compound, symmetry, method, result
hexagonal intermetallic Ca3Ni8In4, P63mc, r2SCAN, mean Bader effective charge QB of Ca 1.35 e; mean Bader effective charge QB of Ni -0.46 e; mean Bader effective charge QB of In -0.10 e
triclinic CsAuI6 (cesium gold iodide), P-1, r2SCAN+rVV10, mean Bader effective charge QB of Cs 0.83 e; mean Bader effective charge QB of Au 0.12 e; mean Bader effective charge QB of I -0.16 e
orthorhombic intermetallic Ba3Zn9Ga2, Immm, r2SCAN, mean Bader effective charge QB of Ba 1.20 e; mean Bader effective charge QB of Zn -0.36 e; mean Bader effective charge QB of Ga -0.20 e
monoclinic LaEuI4 (lanthanum europium iodide), C2/c, r2SCAN+rVV10, mean Bader effective charge QB of La 1.40 e; mean Bader effective charge QB of Eu 1.49 e; mean Bader effective charge QB of I -0.72 e